Computed values

At the MACE-MPA-0 (machine-learned potential) level, YNiHgGe2 (space group #119) shows a lowest optical phonon at the zone centre (negative if imaginary) of -41.04 cm⁻¹. At the r2SCAN meta-GGA level, CaLuSeS (space group #160) (remark: without LO-TO splitting) shows a highest zone-center phonon of 282 cm⁻¹.